Simulation summary

Task: estimate the PET-MAD-S 1.6 (machine-learned potential) result for the (100) surface of CsAc2F7 [Cmmm] (11.6 Å film).
Answer: specific surface energy 0.41 J/m^2

Task: estimate the PBEsol result for a neutral copper-on-zinc antisite in tetragonal Zn2CuTi3 [P4/mmm, No. 123] (calculated in a cell of 24 atoms).
Answer: density of electronic states g(E) within roughly 0.4 eV on either side of the Fermi level 1.155 states/eV per atom

Q: What does HISS give for the (10-10) face of hexagonal ZnV2N [P63/mmc, No. 194] (7.4 Å thick film) (remark: doubtful: it includes the strain energy of another functional's geometry)?
A: The specific surface energy is 2.68 J/m^2.

Task: estimate the r²SCAN+SOC result for the (11-20) face of hexagonal ZnCuHf [P-6m2, No. 187] (12.8 Å thick film).
Answer: specific surface energy 1.95 J/m^2

Q: What does PBEsol give for the (010) face of orthorhombic PtMoHf2Si2 [Pmn21, No. 31] (13.4 Å thick film)?
A: The density of electronic states g(E) within roughly 0.2 eV on either side of the Fermi level is 0.623 states/eV per atom.

Task: estimate the HSE06 result for the (11-20) face of rhombohedral Al2Mo4WTa [R-3m, No. 166] (4.4 Å thick film).
Answer: E_vac − EF 4.50 eV

Q: What does HSE12s give for tantalum replacing titanium (14-fold site) in hexagonal Ga2Ti6C [P-62m, No. 189] (1 of 18 replaced)?
A: The density of electronic states g(E) within roughly 0.4 eV on either side of the Fermi level is 0.466 states/eV per atom.

Task: estimate the mBEEF result for the (100) surface of ScAlGe [Cmcm] (5.9 Å film).
Answer: E_vac − EF 3.98 eV